Relaxed structures from a DFT study of IrF6 adsorbed on Ir(211) precovered with 7.3 O per nm²

They can include metastable forms and reference structures, such as a clean host or a free molecule. Learned potentials proposed many of the starting structures, and made any amorphous part.

A slab (Ir72O8), relaxed in rev-vdW-DF2 with the first 36 atoms held:
80
Lattice="10.5678 0 0 -2.1136 10.3543 0 0 0 25" pbc="T T F"
Ir 9.511 0.863 6
Ir 7.397 2.589 6
Ir 5.284 4.314 6
Ir 3.17 6.04 6
Ir 1.057 7.766 6
Ir -1.057 9.492 6
Ir 3.523 0 6.788
Ir 1.409 1.726 6.788
Ir -0.705 3.451 6.788
Ir 7.75 5.177 6.788
Ir 5.636 6.903 6.788
Ir 3.523 8.629 6.788
Ir 5.988 0.863 7.575
Ir 3.875 2.589 7.575
Ir 1.761 4.314 7.575
Ir -0.352 6.04 7.575
Ir 8.102 7.766 7.575
Ir 5.988 9.492 7.575
Ir 0 0 8.363
Ir 8.454 1.726 8.363
Ir 6.341 3.451 8.363
Ir 4.227 5.177 8.363
Ir 2.114 6.903 8.363
Ir 0 8.629 8.363
Ir 2.466 0.863 9.151
Ir 0.352 2.589 9.151
Ir 8.806 4.314 9.151
Ir 6.693 6.04 9.151
Ir 4.579 7.766 9.151
Ir 2.466 9.492 9.151
Ir 7.045 0 9.938
Ir 4.932 1.726 9.938
Ir 2.818 3.451 9.938
Ir 0.705 5.177 9.938
Ir -1.409 6.903 9.938
Ir 7.045 8.629 9.938
Ir 9.503 0.836 10.708
Ir 7.373 2.576 10.708
Ir 5.276 4.29 10.718
Ir 3.159 6.026 10.7
Ir 1.044 7.752 10.7
Ir -1.079 9.48 10.718
Ir 1.406 1.724 11.443
Ir 7.748 5.174 11.443
Ir 9.845 3.429 11.497
Ir 5.626 6.875 11.48
Ir 3.51 8.614 11.477
Ir 1.383 10.339 11.48
Ir 5.999 0.878 12.295
Ir 3.885 2.588 12.297
Ir 1.762 4.323 12.291
Ir -0.344 6.042 12.29
Ir 8.098 7.776 12.297
Ir 6.001 9.506 12.295
Ir 8.447 1.717 13.071
Ir 4.197 5.197 13.086
Ir 2.127 6.92 13.103
Ir 0.025 8.603 13.087
Ir 6.331 3.437 13.182
Ir 8.442 10.344 13.181
Ir 2.468 0.843 13.804
Ir 0.335 2.618 13.818
Ir 8.836 4.303 13.818
Ir 6.674 6.038 13.803
Ir 4.578 7.759 13.769
Ir 2.458 9.49 13.77
Ir 4.874 1.696 14.665
Ir 2.879 3.515 14.659
Ir 0.72 5.204 14.659
Ir -1.355 6.971 14.658
Ir 7.022 8.57 14.665
Ir 4.921 10.336 14.654
O 0.733 0.925 14.887
O 7.096 4.353 14.888
O 6.157 1.075 15.973
O 4.028 2.778 16.024
O 1.989 4.609 15.982
O -0.117 6.315 15.993
O 8.262 7.961 16.015
O 6.154 9.69 15.983

A slab (Ir72O8), relaxed in rev-vdW-DF2 with the first 36 atoms held:
80
Lattice="10.5678 0 0 -2.1136 10.3543 0 0 0 25" pbc="T T F"
Ir 9.511 0.863 6
Ir 7.397 2.589 6
Ir 5.284 4.314 6
Ir 3.17 6.04 6
Ir 1.057 7.766 6
Ir -1.057 9.492 6
Ir 3.523 0 6.788
Ir 1.409 1.726 6.788
Ir -0.705 3.451 6.788
Ir 7.75 5.177 6.788
Ir 5.636 6.903 6.788
Ir 3.523 8.629 6.788
Ir 5.988 0.863 7.575
Ir 3.875 2.589 7.575
Ir 1.761 4.314 7.575
Ir -0.352 6.04 7.575
Ir 8.102 7.766 7.575
Ir 5.988 9.492 7.575
Ir 0 0 8.363
Ir 8.454 1.726 8.363
Ir 6.341 3.451 8.363
Ir 4.227 5.177 8.363
Ir 2.114 6.903 8.363
Ir 0 8.629 8.363
Ir 2.466 0.863 9.151
Ir 0.352 2.589 9.151
Ir 8.806 4.314 9.151
Ir 6.693 6.04 9.151
Ir 4.579 7.766 9.151
Ir 2.466 9.492 9.151
Ir 7.045 0 9.938
Ir 4.932 1.726 9.938
Ir 2.818 3.451 9.938
Ir 0.705 5.177 9.938
Ir -1.409 6.903 9.938
Ir 7.045 8.629 9.938
Ir 9.487 0.85 10.708
Ir 7.39 2.565 10.717
Ir 5.272 4.3 10.7
Ir 3.158 6.026 10.7
Ir 1.035 7.754 10.717
Ir -1.065 9.465 10.708
Ir 9.862 3.448 11.443
Ir 1.406 10.352 11.443
Ir 1.391 1.703 11.498
Ir 7.739 5.149 11.48
Ir 5.624 6.888 11.477
Ir 3.497 8.613 11.48
Ir 5.999 0.862 12.296
Ir 3.875 2.596 12.29
Ir 1.769 4.316 12.29
Ir -0.355 6.05 12.296
Ir 8.115 7.779 12.294
Ir 5.999 9.507 12.294
Ir 6.31 3.471 13.086
Ir 4.24 5.193 13.103
Ir 2.139 6.877 13.086
Ir 8.447 10.345 13.071
Ir 8.445 1.711 13.182
Ir -0.012 8.617 13.182
Ir 2.449 0.891 13.818
Ir 0.383 2.578 13.818
Ir 8.787 4.312 13.803
Ir 6.691 6.032 13.77
Ir 4.572 7.763 13.77
Ir 2.468 9.472 13.803
Ir 4.99 1.793 14.658
Ir 2.839 3.477 14.659
Ir 0.758 5.248 14.658
Ir 9.137 6.843 14.665
Ir 7.032 8.612 14.654
Ir 4.878 10.321 14.665
O 9.213 2.629 14.889
O 0.734 9.552 14.888
O 6.146 1.057 16.017
O 4.101 2.88 15.989
O 2.003 4.595 15.988
O -0.194 6.233 16.018
O 8.269 7.966 15.98
O 6.152 9.696 15.98

A slab (Ir72O8), relaxed in rev-vdW-DF2 with the first 36 atoms held:
80
Lattice="10.5678 0 0 -2.1136 10.3543 0 0 0 25" pbc="T T F"
Ir 9.511 0.863 6
Ir 7.397 2.589 6
Ir 5.284 4.314 6
Ir 3.17 6.04 6
Ir 1.057 7.766 6
Ir -1.057 9.492 6
Ir 3.523 0 6.788
Ir 1.409 1.726 6.788
Ir -0.705 3.451 6.788
Ir 7.75 5.177 6.788
Ir 5.636 6.903 6.788
Ir 3.523 8.629 6.788
Ir 5.988 0.863 7.575
Ir 3.875 2.589 7.575
Ir 1.761 4.314 7.575
Ir -0.352 6.04 7.575
Ir 8.102 7.766 7.575
Ir 5.988 9.492 7.575
Ir 0 0 8.363
Ir 8.454 1.726 8.363
Ir 6.341 3.451 8.363
Ir 4.227 5.177 8.363
Ir 2.114 6.903 8.363
Ir 0 8.629 8.363
Ir 2.466 0.863 9.151
Ir 0.352 2.589 9.151
Ir 8.806 4.314 9.151
Ir 6.693 6.04 9.151
Ir 4.579 7.766 9.151
Ir 2.466 9.492 9.151
Ir 7.045 0 9.938
Ir 4.932 1.726 9.938
Ir 2.818 3.451 9.938
Ir 0.705 5.177 9.938
Ir -1.409 6.903 9.938
Ir 7.045 8.629 9.938
Ir 9.497 0.846 10.691
Ir 7.376 2.577 10.714
Ir 5.277 4.291 10.714
Ir 3.156 6.023 10.691
Ir 1.035 7.754 10.714
Ir -1.064 9.468 10.714
Ir 7.744 5.171 11.442
Ir 1.404 10.348 11.443
Ir 1.403 1.701 11.486
Ir 9.841 3.441 11.486
Ir 5.63 6.878 11.486
Ir 3.5 8.618 11.486
Ir 5.997 0.868 12.298
Ir 3.879 2.599 12.298
Ir 1.775 4.33 12.287
Ir -0.344 6.046 12.298
Ir 8.105 7.776 12.297
Ir 6.002 9.507 12.288
Ir 10.548 0.026 13.088
Ir 8.483 1.711 13.087
Ir 4.207 5.203 13.088
Ir 2.142 6.888 13.087
Ir 6.323 3.429 13.17
Ir -0.018 8.607 13.171
Ir 2.439 0.88 13.81
Ir 0.36 2.599 13.773
Ir 8.828 4.291 13.81
Ir 6.666 6.057 13.81
Ir 4.588 7.776 13.773
Ir 2.487 9.468 13.81
Ir 7.035 0.018 14.656
Ir 4.935 1.727 14.669
Ir 2.835 3.447 14.657
Ir 0.696 5.195 14.656
Ir -1.407 6.905 14.669
Ir 7.065 8.622 14.656
O 7.075 4.352 14.868
O 0.734 9.529 14.868
O 2.005 4.614 15.949
O 6.233 9.791 15.946
O 6.144 1.043 16.021
O 4.026 2.785 16.016
O -0.194 6.222 16.019
O 8.249 7.957 16.02

A slab (Ir72O8), relaxed in rev-vdW-DF2 with the first 36 atoms held:
80
Lattice="10.5678 0 0 -2.1136 10.3543 0 0 0 25" pbc="T T F"
Ir 9.511 0.863 6
Ir 7.397 2.589 6
Ir 5.284 4.314 6
Ir 3.17 6.04 6
Ir 1.057 7.766 6
Ir -1.057 9.492 6
Ir 3.523 0 6.788
Ir 1.409 1.726 6.788
Ir -0.705 3.451 6.788
Ir 7.75 5.177 6.788
Ir 5.636 6.903 6.788
Ir 3.523 8.629 6.788
Ir 5.988 0.863 7.575
Ir 3.875 2.589 7.575
Ir 1.761 4.314 7.575
Ir -0.352 6.04 7.575
Ir 8.102 7.766 7.575
Ir 5.988 9.492 7.575
Ir 0 0 8.363
Ir 8.454 1.726 8.363
Ir 6.341 3.451 8.363
Ir 4.227 5.177 8.363
Ir 2.114 6.903 8.363
Ir 0 8.629 8.363
Ir 2.466 0.863 9.151
Ir 0.352 2.589 9.151
Ir 8.806 4.314 9.151
Ir 6.693 6.04 9.151
Ir 4.579 7.766 9.151
Ir 2.466 9.492 9.151
Ir 7.045 0 9.938
Ir 4.932 1.726 9.938
Ir 2.818 3.451 9.938
Ir 0.705 5.177 9.938
Ir -1.409 6.903 9.938
Ir 7.045 8.629 9.938
Ir 9.507 0.857 10.684
Ir 7.386 2.575 10.7
Ir 5.258 4.305 10.729
Ir 3.155 6.022 10.701
Ir 1.041 7.739 10.743
Ir -1.066 9.461 10.712
Ir 1.405 10.351 11.433
Ir 1.399 1.695 11.48
Ir 9.849 3.429 11.469
Ir 7.733 5.156 11.461
Ir 5.63 6.895 11.462
Ir 3.505 8.625 11.476
Ir 5.997 0.861 12.288
Ir 3.867 2.603 12.296
Ir 1.757 4.308 12.298
Ir -0.335 6.048 12.301
Ir 8.116 7.774 12.296
Ir 6 9.498 12.279
Ir 10.539 0.014 13.074
Ir 8.452 1.732 13.087
Ir 6.343 3.458 13.094
Ir 4.261 5.143 13.184
Ir 2.103 6.887 13.162
Ir 0.001 8.611 13.179
Ir 2.431 0.846 13.799
Ir 0.338 2.559 13.764
Ir 8.781 4.285 13.763
Ir 6.731 6.027 13.778
Ir 4.626 7.831 13.803
Ir 2.461 9.535 13.802
Ir 7.033 0.023 14.648
O 3.478 6.402 14.625
Ir 7.049 8.616 14.647
Ir 4.988 1.81 14.655
Ir 2.792 3.34 14.665
Ir 0.602 5.094 14.667
Ir 9.134 6.829 14.663
O 0.724 9.516 14.902
O 6.227 1.123 15.99
O 4.037 2.778 16.029
O 1.836 4.393 15.974
O -0.288 6.119 16.043
O 8.274 7.982 15.974
O 6.195 9.745 15.962

A slab (F6Ir73O8), relaxed in rev-vdW-DF2 with the first 36 atoms held:
87
Lattice="10.5678 0 0 -2.1136 10.3543 0 0 0 25" pbc="T T F"
Ir 9.511 0.863 6
Ir 7.397 2.589 6
Ir 5.284 4.314 6
Ir 3.17 6.04 6
Ir 1.057 7.766 6
Ir -1.057 9.492 6
Ir 3.523 0 6.788
Ir 1.409 1.726 6.788
Ir -0.705 3.451 6.788
Ir 7.75 5.177 6.788
Ir 5.636 6.903 6.788
Ir 3.523 8.629 6.788
Ir 5.988 0.863 7.575
Ir 3.875 2.589 7.575
Ir 1.761 4.314 7.575
Ir -0.352 6.04 7.575
Ir 8.102 7.766 7.575
Ir 5.988 9.492 7.575
Ir 0 0 8.363
Ir 8.454 1.726 8.363
Ir 6.341 3.451 8.363
Ir 4.227 5.177 8.363
Ir 2.114 6.903 8.363
Ir 0 8.629 8.363
Ir 2.466 0.863 9.151
Ir 0.352 2.589 9.151
Ir 8.806 4.314 9.151
Ir 6.693 6.04 9.151
Ir 4.579 7.766 9.151
Ir 2.466 9.492 9.151
Ir 7.045 0 9.938
Ir 4.932 1.726 9.938
Ir 2.818 3.451 9.938
Ir 0.705 5.177 9.938
Ir -1.409 6.903 9.938
Ir 7.045 8.629 9.938
Ir 9.503 0.84 10.691
Ir 7.381 2.585 10.686
Ir 5.278 4.303 10.727
Ir 3.167 6.027 10.696
Ir 1.038 7.753 10.695
Ir -1.069 9.482 10.729
Ir 3.51 0.008 11.442
Ir 1.41 1.716 11.447
Ir 7.741 5.182 11.438
Ir 9.859 3.442 11.485
Ir 5.624 6.9 11.538
Ir 3.514 8.608 11.498
Ir 5.972 0.9 12.275
Ir 1.762 4.303 12.289
Ir -0.363 6.042 12.282
Ir 6.031 9.486 12.283
Ir 3.883 2.591 12.352
Ir 8.109 7.783 12.361
Ir 8.456 1.727 13.017
Ir 2.087 6.87 13.035
Ir 4.171 5.139 13.085
Ir 0.005 8.591 13.128
Ir 10.535 0.018 13.16
Ir 6.369 3.421 13.159
Ir 0.341 2.609 13.791
Ir 8.843 4.282 13.793
Ir 2.477 9.546 13.762
Ir 2.453 0.866 13.893
Ir 6.813 6.011 13.897
Ir 4.506 7.861 13.916
Ir 7.03 0.021 14.506
Ir -1.291 6.825 14.648
Ir 4.962 1.673 14.671
Ir 2.753 3.531 14.656
Ir 0.748 5.197 14.688
O 4.951 6.049 14.698
Ir 6.968 8.645 14.663
O 0.766 9.427 14.839
O 0.616 0.931 14.883
O 7.131 4.226 14.899
O 8.443 8.203 15.741
O 4.264 3.026 15.777
F 3.867 8.159 15.927
O -0.094 6.311 16.039
F 7.923 0.896 16.1
O 1.964 4.569 16.056
F 5.032 0.699 16.712
F 6.184 8.762 16.908
Ir 4.529 9.851 16.998
F 3.491 8.82 18.168
F 7.087 0.675 18.388

A slab (F6Ir73O8, net moment 1.4 μB), relaxed in rev-vdW-DF2 with the first 36 atoms held:
87
Lattice="10.5678 0 0 -2.1136 10.3543 0 0 0 25" pbc="T T F"
Ir 9.511 0.863 6
Ir 7.397 2.589 6
Ir 5.284 4.314 6
Ir 3.17 6.04 6
Ir 1.057 7.766 6
Ir -1.057 9.492 6
Ir 3.523 0 6.788
Ir 1.409 1.726 6.788
Ir -0.705 3.451 6.788
Ir 7.75 5.177 6.788
Ir 5.636 6.903 6.788
Ir 3.523 8.629 6.788
Ir 5.988 0.863 7.575
Ir 3.875 2.589 7.575
Ir 1.761 4.314 7.575
Ir -0.352 6.04 7.575
Ir 8.102 7.766 7.575
Ir 5.988 9.492 7.575
Ir 0 0 8.363
Ir 8.454 1.726 8.363
Ir 6.341 3.451 8.363
Ir 4.227 5.177 8.363
Ir 2.114 6.903 8.363
Ir 0 8.629 8.363
Ir 2.466 0.863 9.151
Ir 0.352 2.589 9.151
Ir 8.806 4.314 9.151
Ir 6.693 6.04 9.151
Ir 4.579 7.766 9.151
Ir 2.466 9.492 9.151
Ir 7.045 0 9.938
Ir 4.932 1.726 9.938
Ir 2.818 3.451 9.938
Ir 0.705 5.177 9.938
Ir -1.409 6.903 9.938
Ir 7.045 8.629 9.938
Ir 9.506 0.856 10.669
Ir 7.362 2.578 10.724
Ir 5.257 4.296 10.72
Ir 3.17 6.019 10.729
Ir 1.059 7.743 10.724
Ir -1.057 9.493 10.69
Ir 5.642 6.898 11.445
Ir 1.373 1.704 11.498
Ir 9.844 3.432 11.451
Ir 7.758 5.163 11.472
Ir 3.512 8.642 11.469
Ir 1.388 10.327 11.504
Ir 5.972 0.881 12.332
Ir 3.862 2.589 12.318
Ir 1.753 4.312 12.26
Ir -0.338 6.046 12.276
Ir 8.112 7.774 12.287
Ir 5.981 9.493 12.262
Ir 8.428 1.709 13.033
Ir 8.427 10.343 13.047
Ir 6.383 3.453 13.137
Ir -0.009 8.609 13.062
Ir 4.211 5.139 13.232
Ir 2.05 6.907 13.199
Ir 2.419 0.868 13.811
Ir 0.257 2.511 13.825
Ir 8.807 4.267 13.817
Ir 6.796 6.083 13.811
Ir 4.622 7.845 13.8
Ir 2.447 9.505 13.826
Ir 2.712 3.337 14.577
O 3.45 6.486 14.637
Ir 5.061 10.31 14.6
Ir 4.787 1.753 14.651
O 5.653 4.643 14.654
Ir 0.651 5.175 14.654
Ir -1.386 6.939 14.676
Ir 7.045 8.619 14.664
O -0.635 3.541 15.32
O 6.331 1.307 15.671
F 1.824 0.166 15.813
O 2.081 4.473 15.893
F 2.141 9.104 15.911
O -0.131 6.391 15.976
O 8.284 8.036 15.997
O 6.18 9.687 16.041
F 3.986 1.569 16.667
Ir 1.057 10.187 17.235
F 0.2 8.591 17.718
F 2.127 0.84 18.428
F 2.398 9.919 18.513

A slab (F6Ir73O8, net moment 1.4 μB), relaxed in rev-vdW-DF2 with the first 36 atoms held:
87
Lattice="10.5678 0 0 -2.1136 10.3543 0 0 0 25" pbc="T T F"
Ir 9.511 0.863 6
Ir 7.397 2.589 6
Ir 5.284 4.314 6
Ir 3.17 6.04 6
Ir 1.057 7.766 6
Ir -1.057 9.492 6
Ir 3.523 0 6.788
Ir 1.409 1.726 6.788
Ir -0.705 3.451 6.788
Ir 7.75 5.177 6.788
Ir 5.636 6.903 6.788
Ir 3.523 8.629 6.788
Ir 5.988 0.863 7.575
Ir 3.875 2.589 7.575
Ir 1.761 4.314 7.575
Ir -0.352 6.04 7.575
Ir 8.102 7.766 7.575
Ir 5.988 9.492 7.575
Ir 0 0 8.363
Ir 8.454 1.726 8.363
Ir 6.341 3.451 8.363
Ir 4.227 5.177 8.363
Ir 2.114 6.903 8.363
Ir 0 8.629 8.363
Ir 2.466 0.863 9.151
Ir 0.352 2.589 9.151
Ir 8.806 4.314 9.151
Ir 6.693 6.04 9.151
Ir 4.579 7.766 9.151
Ir 2.466 9.492 9.151
Ir 7.045 0 9.938
Ir 4.932 1.726 9.938
Ir 2.818 3.451 9.938
Ir 0.705 5.177 9.938
Ir -1.409 6.903 9.938
Ir 7.045 8.629 9.938
Ir 9.502 0.845 10.688
Ir 7.37 2.572 10.7
Ir 5.257 4.299 10.717
Ir 3.16 6.026 10.711
Ir 1.047 7.764 10.704
Ir -1.058 9.484 10.705
Ir 5.648 6.889 11.433
Ir 1.387 1.711 11.498
Ir 9.828 3.442 11.475
Ir 7.744 5.165 11.527
Ir 3.504 8.629 11.506
Ir 1.4 10.347 11.505
Ir 5.98 0.875 12.34
Ir 3.879 2.6 12.311
Ir 1.765 4.329 12.263
Ir -0.348 6.034 12.278
Ir 8.099 7.761 12.307
Ir 5.972 9.485 12.274
Ir 8.44 1.702 13.048
Ir 10.555 0.003 13.056
Ir 6.355 3.446 13.058
Ir 2.079 6.914 13.092
Ir 0.002 8.639 13.079
Ir 4.218 5.169 13.173
Ir 2.448 0.912 13.815
Ir 0.296 2.552 13.811
Ir 6.587 6.07 13.822
Ir 4.578 7.76 13.783
Ir 2.477 9.478 13.829
Ir 8.825 4.195 13.874
Ir 4.839 1.811 14.641
Ir 2.771 3.415 14.568
Ir 5.067 10.278 14.61
Ir 0.757 5.295 14.666
Ir 7.152 8.707 14.675
Ir -1.149 7.196 14.762
O 4.826 6.087 14.932
O 8.03 5.557 15.112
O -0.541 3.52 15.344
O 6.354 1.323 15.661
F 1.863 0.299 15.829
O 2.175 4.546 15.902
F 2.151 9.195 15.937
O 0.121 6.524 16.009
O 8.441 8.27 16.015
O 6.186 9.72 16.048
F 4.037 1.667 16.675
Ir 1.09 10.304 17.256
F 0.212 8.724 17.757
F 2.175 0.978 18.443
F 2.426 10.026 18.535

A slab (F6Ir73O8, net moment 1.3 μB), relaxed in rev-vdW-DF2 with the first 36 atoms held:
87
Lattice="10.5678 0 0 -2.1136 10.3543 0 0 0 25" pbc="T T F"
Ir 9.511 0.863 6
Ir 7.397 2.589 6
Ir 5.284 4.314 6
Ir 3.17 6.04 6
Ir 1.057 7.766 6
Ir -1.057 9.492 6
Ir 3.523 0 6.788
Ir 1.409 1.726 6.788
Ir -0.705 3.451 6.788
Ir 7.75 5.177 6.788
Ir 5.636 6.903 6.788
Ir 3.523 8.629 6.788
Ir 5.988 0.863 7.575
Ir 3.875 2.589 7.575
Ir 1.761 4.314 7.575
Ir -0.352 6.04 7.575
Ir 8.102 7.766 7.575
Ir 5.988 9.492 7.575
Ir 0 0 8.363
Ir 8.454 1.726 8.363
Ir 6.341 3.451 8.363
Ir 4.227 5.177 8.363
Ir 2.114 6.903 8.363
Ir 0 8.629 8.363
Ir 2.466 0.863 9.151
Ir 0.352 2.589 9.151
Ir 8.806 4.314 9.151
Ir 6.693 6.04 9.151
Ir 4.579 7.766 9.151
Ir 2.466 9.492 9.151
Ir 7.045 0 9.938
Ir 4.932 1.726 9.938
Ir 2.818 3.451 9.938
Ir 0.705 5.177 9.938
Ir -1.409 6.903 9.938
Ir 7.045 8.629 9.938
Ir 9.503 0.851 10.679
Ir 7.396 2.58 10.681
Ir 5.265 4.304 10.698
Ir 3.16 6.02 10.724
Ir 1.048 7.75 10.719
Ir -1.064 9.472 10.7
Ir 5.641 6.899 11.437
Ir 1.379 1.719 11.483
Ir 9.853 3.432 11.493
Ir 7.747 5.142 11.491
Ir 3.506 8.622 11.481
Ir 1.406 10.343 11.459
Ir 6.005 0.87 12.287
Ir 3.864 2.598 12.278
Ir 1.761 4.323 12.311
Ir -0.348 6.033 12.303
Ir 8.122 7.754 12.271
Ir 5.97 9.489 12.302
Ir 10.54 0.019 13.046
Ir 8.465 1.73 13.056
Ir 6.359 3.42 13.06
Ir 4.233 5.145 13.127
Ir 2.069 6.857 13.121
Ir -0.032 8.604 13.131
Ir 2.422 0.879 13.78
Ir 0.359 2.565 13.807
Ir 8.779 4.282 13.812
Ir 6.719 6.016 13.777
Ir 4.712 7.789 13.958
Ir 2.545 9.59 14.041
Ir 7.236 0.049 14.635
Ir 4.903 1.842 14.595
Ir 7.12 8.675 14.579
Ir 2.83 3.423 14.677
Ir 0.65 5.166 14.676
Ir 9.14 6.852 14.667
O 2.845 7.699 14.768
O 0.637 9.525 14.82
O 5.002 5.963 14.861
O 5.531 0.195 15.657
F -0.014 1.945 15.84
F 8.226 3.673 15.808
O 4.093 2.808 16.032
O 1.937 4.531 15.962
O -0.213 6.25 16.022
O 8.206 8.071 15.962
F 8.006 0.835 16.445
Ir 9.078 2.402 17.113
F -0.467 3.838 17.742
F 9.856 1.194 18.326
F 7.654 2.779 18.277

A slab (F6Ir73O8, net moment 1.5 μB), relaxed in rev-vdW-DF2 with the first 36 atoms held:
87
Lattice="10.5678 0 0 -2.1136 10.3543 0 0 0 25" pbc="T T F"
Ir 9.511 0.863 6
Ir 7.397 2.589 6
Ir 5.284 4.314 6
Ir 3.17 6.04 6
Ir 1.057 7.766 6
Ir -1.057 9.492 6
Ir 3.523 0 6.788
Ir 1.409 1.726 6.788
Ir -0.705 3.451 6.788
Ir 7.75 5.177 6.788
Ir 5.636 6.903 6.788
Ir 3.523 8.629 6.788
Ir 5.988 0.863 7.575
Ir 3.875 2.589 7.575
Ir 1.761 4.314 7.575
Ir -0.352 6.04 7.575
Ir 8.102 7.766 7.575
Ir 5.988 9.492 7.575
Ir 0 0 8.363
Ir 8.454 1.726 8.363
Ir 6.341 3.451 8.363
Ir 4.227 5.177 8.363
Ir 2.114 6.903 8.363
Ir 0 8.629 8.363
Ir 2.466 0.863 9.151
Ir 0.352 2.589 9.151
Ir 8.806 4.314 9.151
Ir 6.693 6.04 9.151
Ir 4.579 7.766 9.151
Ir 2.466 9.492 9.151
Ir 7.045 0 9.938
Ir 4.932 1.726 9.938
Ir 2.818 3.451 9.938
Ir 0.705 5.177 9.938
Ir -1.409 6.903 9.938
Ir 7.045 8.629 9.938
Ir 9.495 0.851 10.709
Ir 7.387 2.57 10.709
Ir 5.269 4.302 10.712
Ir 3.166 6.012 10.697
Ir 1.033 7.756 10.701
Ir -1.068 9.471 10.712
Ir 5.632 6.9 11.435
Ir 1.407 10.352 11.434
Ir 1.384 1.703 11.506
Ir 9.853 3.443 11.519
Ir 7.737 5.146 11.511
Ir 3.506 8.609 11.482
Ir 5.998 0.865 12.303
Ir 3.876 2.592 12.292
Ir 1.774 4.324 12.279
Ir -0.341 6.068 12.3
Ir 8.106 7.761 12.287
Ir 5.985 9.501 12.299
Ir 2.108 6.891 13.048
Ir 10.53 0.003 13.091
Ir 8.478 1.751 13.062
Ir 6.356 3.418 13.093
Ir 4.214 5.156 13.164
Ir -0.014 8.621 13.162
Ir 2.461 0.856 13.798
Ir 0.397 2.59 13.82
Ir 8.82 4.377 13.823
Ir 6.681 6.033 13.802
Ir 4.552 7.759 13.783
Ir 2.462 9.461 13.782
Ir 0.813 5.195 14.627
Ir 9.076 6.968 14.643
Ir 4.971 1.723 14.669
Ir 2.857 3.424 14.665
Ir 7.043 8.681 14.67
Ir 4.817 10.22 14.732
O 4.95 6.07 14.881
O 0.727 9.521 14.882
F 8.293 1.676 15.586
O -0.071 6.408 15.829
F 0.22 2.289 15.962
O 4.069 2.786 16.011
F 8.638 4.189 15.979
O 2.028 4.596 15.979
O 8.256 7.995 16.033
O 5.871 0.773 16.082
O 5.95 9.408 16.077
Ir 9.151 2.594 17.07
F 9.567 1.024 18.013
F 7.549 2.798 18.028
F -0.469 3.658 18.281

A slab (Ir72O8), relaxed in rev-vdW-DF2 with the first 36 atoms held:
80
Lattice="10.5678 0 0 -2.1136 10.3543 0 0 0 25" pbc="T T F"
Ir 9.511 0.863 6
Ir 7.397 2.589 6
Ir 5.284 4.314 6
Ir 3.17 6.04 6
Ir 1.057 7.766 6
Ir -1.057 9.492 6
Ir 3.523 0 6.788
Ir 1.409 1.726 6.788
Ir -0.705 3.451 6.788
Ir 7.75 5.177 6.788
Ir 5.636 6.903 6.788
Ir 3.523 8.629 6.788
Ir 5.988 0.863 7.575
Ir 3.875 2.589 7.575
Ir 1.761 4.314 7.575
Ir -0.352 6.04 7.575
Ir 8.102 7.766 7.575
Ir 5.988 9.492 7.575
Ir 0 0 8.363
Ir 8.454 1.726 8.363
Ir 6.341 3.451 8.363
Ir 4.227 5.177 8.363
Ir 2.114 6.903 8.363
Ir 0 8.629 8.363
Ir 2.466 0.863 9.151
Ir 0.352 2.589 9.151
Ir 8.806 4.314 9.151
Ir 6.693 6.04 9.151
Ir 4.579 7.766 9.151
Ir 2.466 9.492 9.151
Ir 7.045 0 9.938
Ir 4.932 1.726 9.938
Ir 2.818 3.451 9.938
Ir 0.705 5.177 9.938
Ir -1.409 6.903 9.938
Ir 7.045 8.629 9.938
Ir 9.508 0.855 10.681
Ir 7.365 2.579 10.727
Ir 5.254 4.294 10.726
Ir 3.169 6.013 10.741
Ir 1.054 7.738 10.729
Ir -1.062 9.492 10.694
Ir 5.644 6.896 11.447
Ir 3.523 8.631 11.447
Ir 1.367 1.71 11.491
Ir 9.846 3.427 11.461
Ir 7.756 5.162 11.476
Ir 1.385 10.327 11.459
Ir 5.991 0.866 12.274
Ir 3.872 2.601 12.305
Ir 1.753 4.306 12.275
Ir -0.339 6.044 12.28
Ir 8.107 7.779 12.293
Ir 5.984 9.488 12.277
Ir 8.425 1.702 13.059
Ir -0.004 8.618 13.087
Ir 8.441 10.346 13.069
Ir 6.378 3.448 13.15
Ir 4.212 5.152 13.243
Ir 2.047 6.904 13.209
Ir 2.456 0.855 13.773
Ir 0.286 2.507 13.837
Ir 8.805 4.258 13.819
Ir 6.801 6.091 13.82
Ir 4.593 7.838 13.794
Ir 2.426 9.483 13.767
Ir 4.799 1.649 14.595
Ir 2.793 3.252 14.626
Ir 0.625 5.179 14.64
Ir 4.943 10.341 14.634
O 5.657 4.65 14.662
O 3.436 6.47 14.656
Ir -1.38 6.939 14.673
Ir 6.994 8.653 14.661
O -0.627 3.547 15.325
O 2.084 4.447 15.844
O 6.086 1.178 15.885
O -0.136 6.398 15.998
O 8.282 8.08 15.961
O 6.112 9.694 16.037
